First-principles data

* GeSiC [P3m1]: PET-OMat-S (machine-learned potential) volume 14.3 Å3/atom
* CoMnB [Ima2]: DFT-r2SCAN magnetization M 1.36 μ_B/atom
* RaSr2Se3 [P-3m1]: DFT-r2SCAN volume 33.8 Å3/atom
* GeSi3C3Sn [Pmm2]: SCAN electronic DOS in a window of about ±0.2 eV centered on the Fermi energy 0.162 states/eV per atom
* Hg3SSeTe [P3m1]: DFT-HSE06 theoretical band-gap energy 0.00 eV
* Cd3MgB8 [P6/mmm]: DFT-PBEsol electronic DOS in a window of about ±0.4 eV centered on the Fermi energy 0.220 states/eV per atom, ΔH_mix relative to MgB2 (P6/mmm) and CdB2 (P6/mmm) 5.924 meV per atom
* Ag2Cs3Br [P4/mmm], lattice fixed to that of Cs3Ag2I: DFT-PBEsol (remark: without LO-TO splitting) highest Γ-point phonon frequency 74 cm-1
* Ca2HgSSe2 [Cmc21]: DFT (LDA) effective mass of electrons 0.32 mₑ
* NbYN2 [P63/mmc]: optB88-vdW volume 12.4 Å3/atom
* Sn2ZrSe5Te [Cm]: r2SCAN+D3(BJ) average distance from Sn to its 6 nearest neighbors 2.771 Å
* Cu3Rh2Ba [P6/mmm]: SevenNet-0 (machine-learned potential) volume 17.6 Å3/atom
* GaIn2N3 [P-3m1], under an applied pressure of 10 GPa: DFT-r2SCAN volume 11.1 Å3/atom